First-principles data

* amorphous In-Ga oxide (In:Ga = 1:2), Ga atom (neighbours O at 1.81, 1.84, 1.85 and 1.85 Å; nearest metal In at 3.07 Å; 2.44 Å from the defect) at interstitial H (charge +1; as a hydroxyl; nearest metals Ga at 2.4 Å, In at 2.8 Å, Ga at 2.8 Å, In at 3.0 Å and Ga at 3.1 Å): DFT (r2SCAN) (remark: such values missed their lab check; a learned potential made the glass) ⁷¹Ga quadrupole coupling constant (C_Q) -13.3 MHz, η (EFG) 0.71
* amorphous Ga-Zn oxide (Ga:Zn = 2:1), Ga atom (bonded to 4 O; 3.07 Å from the defect) (the lower in coupling of 2 such) at an O vacancy (charge +2; the missing O was bonded to 2 Ga and 1 Zn; nearest metals Ga at 1.8 Å, Zn at 2.3 Å, Ga at 2.4 Å, Ga at 3.1 Å and Ga at 3.1 Å): LAK on r2SCAN geometries (remark: such values missed their lab check; a learned potential made the glass) ⁷¹Ga quadrupole coupling constant (C_Q) -11.7 MHz
* amorphous Ga-Zn oxide (Ga:Zn = 5:1), Ga atom (bonded to 4 O; to 5 O without the defect; 3.89 Å from the defect) at an O vacancy (charge +2; the missing O was bonded to 2 Ga and 1 Zn; nearest metals Ga at 2.1 Å, Ga at 2.5 Å, Zn at 2.6 Å, Ga at 2.9 Å and Ga at 3.3 Å): HSE06 on r2SCAN geometries (remark: such values missed their lab check; a learned potential made the glass; includes a lasting rearrangement of the glass) ⁷¹Ga quadrupole coupling constant (C_Q) -20.1 MHz